First-principles data

rVV10 run on monoclinic WMo2STe3Se2 (space group Cm, monoclinic), (001) in-plane biaxial strain of +1.5% finished: E_strain = 5.259 meV per atom, half-trace of the in-plane stress tensor (compression negative) = 2.306 GPa
PBEsol run on AlB2N3 (space group P3m1), +2% biaxial strain in the (11-20) plane finished: E_strain = 12.34 meV per atom, half-trace of the in-plane stress tensor (compression negative) = 13.03 GPa
spline MEAM (force field) run on monoclinic Si (space group C2/m, monoclinic), uniaxial [100] strain of +1% finished: E_strain = 0.642 meV per atom, uniaxial tensile stress (negative in compression) = 1.028 GPa
r2SCAN run on trigonal MgCd3Te4 (space group P3m1, trigonal), uniaxial [1-100] strain of +2% finished: E_strain = 1.669 meV per atom, uniaxial tensile stress (negative in compression) = 0.777 GPa
PBEsol run on monoclinic Cu2CdSnSe3Te (space group Cm, monoclinic), under biaxial strain of -1.5% in the (010) plane, other dimensions fixed finished: E_strain = 4.990 meV per atom, half-trace of the in-plane stress tensor (compression negative) = -2.166 GPa
MACE-MPA-0 (machine-learned potential) run on MgInAlO4 (space group R3m), -1% uniaxial strain along [0001] finished: E_strain = 0.710 meV per atom, uniaxial tensile stress (negative in compression) = -1.964 GPa
PET-OMat-S (machine-learned potential) run on trigonal LuAl2Si2 (space group P-3m1, trigonal), under biaxial strain of +1.6% in the (0001) plane, other dimensions fixed finished: E_strain = 5.749 meV per atom, half-trace of the in-plane stress tensor (compression negative) = 2.904 GPa
r2SCAN run on tetragonal Cs2PdH4 (space group P4_2/mnm, tetragonal), uniaxial [001] strain of +2.4% finished: E_strain = 0.551 meV per atom, uniaxial tensile stress (negative in compression) = 0.301 GPa
r2SCAN+rVV10 run on orthorhombic InGa3AsBi3 (space group Amm2, orthorhombic), under biaxial strain of +1% in the (001) plane, other dimensions fixed finished: E_strain = 1.958 meV per atom, half-trace of the in-plane stress tensor (compression negative) = 1.000 GPa
SCAN+rVV10 run on Zr3S2Se4 (space group P-3m1), -2% biaxial strain in the (0001) plane finished: E_strain = 9.900 meV per atom, half-trace of the in-plane stress tensor (compression negative) = -3.220 GPa
r2SCAN run on trigonal Pb3Sn3S2Se4 (space group P-3m1, trigonal), uniaxial [1-100] strain of +1.5% finished: E_strain = 1.196 meV per atom, uniaxial tensile stress (negative in compression) = 0.932 GPa
LDA run on triclinic BeAl2Te3Se (space group P1, triclinic), uniaxial [100] strain of +1.5% finished: E_strain = 0.782 meV per atom, uniaxial tensile stress (negative in compression) = 0.675 GPa
Stillinger-Weber (force field) run on trigonal Hg2Zn4S3Se3 (space group P3m1, trigonal), uniaxial [0001] strain of -1% finished: E_strain = 0.637 meV per atom, uniaxial tensile stress (negative in compression) = -0.880 GPa
LDA run on orthorhombic Cd2Zn3S2Se3 (space group Imm2, orthorhombic), -2.25% [010] uniaxial strain, lateral dimensions fixed finished: E_strain = 4.009 meV per atom, uniaxial tensile stress (negative in compression) = -2.574 GPa
SevenNet-0 (machine-learned potential) run on RbReCl6 (space group R-3), -0.5% biaxial strain in the (10-10) plane finished: E_strain = 0.063 meV per atom, half-trace of the in-plane stress tensor (compression negative) = -0.065 GPa
r2SCAN run on rhombohedral KTlI2 (space group R3m, rhombohedral), uniaxial [11-20] strain of +3% finished: E_strain = 1.208 meV per atom, uniaxial tensile stress (negative in compression) = 0.289 GPa
r2SCAN run on rhombohedral La4Ti3O12 (space group R-3, rhombohedral), (0001) in-plane biaxial strain of +1.5% finished: E_strain = 5.893 meV per atom, half-trace of the in-plane stress tensor (compression negative) = 5.034 GPa
r2SCAN+D3(BJ) run on cubic BaSiF6 (space group Fm-3m, cubic), (001) in-plane biaxial strain of +3% finished: E_strain = 12.62 meV per atom, half-trace of the in-plane stress tensor (compression negative) = 3.102 GPa
PET-OMAD-S (machine-learned potential) run on Pt2CoAl3 (space group P4/mmm), -1.5% uniaxial strain along [110] finished: E_strain = 1.649 meV per atom, uniaxial tensile stress (negative in compression) = -2.552 GPa
PBEsol run on orthorhombic TaNb5As2P4 (space group Imm2, orthorhombic), (001) in-plane biaxial strain of -1% finished: E_strain = 3.742 meV per atom, half-trace of the in-plane stress tensor (compression negative) = -3.723 GPa
PBEsol run on MgZnTe2 (space group P-4m2), -1.5% biaxial strain in the (001) plane finished: E_strain = 2.183 meV per atom, half-trace of the in-plane stress tensor (compression negative) = -0.777 GPa
PET-MAD-S 1.6 (machine-learned potential) run on tetragonal ZrO2 (space group P4_2/nmc, tetragonal), (100) in-plane biaxial strain of -2% finished: E_strain = 8.823 meV per atom, half-trace of the in-plane stress tensor (compression negative) = -6.511 GPa
LDA run on h-BN, (0001) in-plane biaxial strain of -1.2% finished: E_strain = 9.986 meV per atom, half-trace of the in-plane stress tensor (compression negative) = -14.77 GPa
r2SCAN run on ferroelectric LiNbO3, (11-20) in-plane biaxial strain of +1% finished: E_strain = 1.620 meV per atom, half-trace of the in-plane stress tensor (compression negative) = 2.421 GPa
r2SCAN run on cubic Cs2NaAlF6 (space group Fm-3m, cubic), (001) in-plane biaxial strain of -1% finished: E_strain = 0.435 meV per atom, half-trace of the in-plane stress tensor (compression negative) = -0.442 GPa
PBEsol run on rhombohedral Ba3Sc4O9 (space group R-3, rhombohedral), (11-20) in-plane biaxial strain of +3% (remark: doubtful: two programs disagree under PBEsol) finished: E_strain = 20.41 meV per atom
r2SCAN run on trigonal LaCu2InO4 (space group P-3m1, trigonal), (0001) in-plane biaxial strain of +1.5% finished: E_strain = 3.432 meV per atom, half-trace of the in-plane stress tensor (compression negative) = 2.253 GPa
PET-OMat-S (machine-learned potential) run on NaLi3B2F10 (space group C2/m), +1% biaxial strain in the (001) plane, other dimensions held finished: E_strain = 0.729 meV per atom, half-trace of the in-plane stress tensor (compression negative) = 0.984 GPa
rigid-ion Morse (force field) run on rock-salt CaO (space group Fm-3m), +1% biaxial strain in the (110) plane finished: E_strain = 1.832 meV per atom, half-trace of the in-plane stress tensor (compression negative) = 2.122 GPa
r2SCAN+D3(BJ)-ATM run on PtN2 (space group Pa-3), +2.4% biaxial strain in the (001) plane finished: E_strain = 26.05 meV per atom, half-trace of the in-plane stress tensor (compression negative) = 17.51 GPa
MACE-MPA-0 (machine-learned potential) run on rock-salt InN (space group Fm-3m, cubic), +6.75% shear, axes [110] and [001] finished: E_strain = 19.67 meV per atom, shear stress component = 7.243 GPa
PET-OMAD-S+D3(BJ) (machine-learned potential) run on half-Heusler TiIrSb (space group F-43m), -2.4% uniaxial strain along [110] finished: E_strain = 4.013 meV per atom, uniaxial tensile stress (negative in compression) = -3.100 GPa